DFT results

Within r2SCAN+rVV10, a Ta atom (bonded to 5 Cl, and to O of the surface) of intact adsorbed TaCl5 on bare monoclinic HfO2(001) (coverage 0.95 per nm²) (remark: the surface is metastable, as it has a lower form; at best metastable, as a reacted form is lower) is found to have a shortest Ta–Cl bond length of 2.31 Å, a max. Ta-Cl bond distance of 2.49 Å, a distance from adsorbate Ta to the bonded surface O atom of 1.88 Å and a vertical distance above the highest heavy atom of the adsorbate-free surface of 1.6 Å.